[PET-MAD-S 1.6 (machine-learned potential)] cubic F6 Pd1 Sb1 in Fm-3m, neutral interstitial palladium, vs. pure elements, 32 atoms/cell: formation energy = 2.36 eV
[DFT-PBEsol] trigonal C1 Ge9 Si2 in P3m1, neutral missing germanium atom (site 7 of 9), vs. pure elements, 48 atoms/cell: formation energy = 1.79 eV
[hybrid DFT (HSE06)] GeSi7 in C2/m, neutral Si vacancy (site 1 of 7), 48-atom cell, Ge-rich (remark: doubtful: it includes the strain energy of another functional's geometry): formation energy = 4.37 eV
[DFT (r2SCAN)] tetragonal Ca2 Cu1 Ge3 Pt4 in P-4m2, neutral missing platinum atom (site 3 of 3), vs. pure elements, 30 atoms/cell: formation energy = 1.55 eV
[OFR2] trigonal Pt3 S1 Se7 Sn1 in P3m1, neutral missing platinum atom (site 3 of 3), vs. pure elements, 48 atoms/cell (remark: doubtful: it includes the strain energy of another functional's geometry): formation energy = 3.27 eV
[PET-MAD-S 1.6 (machine-learned potential)] rhombohedral Al1 Cu2 Sc4 Zn1 in R-3m, neutral missing copper atom, vs. pure elements, 32 atoms/cell: formation energy = 1.31 eV
[OFR2] hexagonal Sb3 Se1 Zr5 in P63/mcm, neutral interstitial selenium, vs. pure elements, 36 atoms/cell (remark: doubtful: it includes the strain energy of another functional's geometry): formation energy = 2.41 eV
[DFT-PBEsol] hexagonal C1 N1 Nb1 Ti1 in P-6m2, neutral missing niobium atom (next to 4 C and 1 N), vs. pure elements, 36 atoms/cell: formation energy = 4.62 eV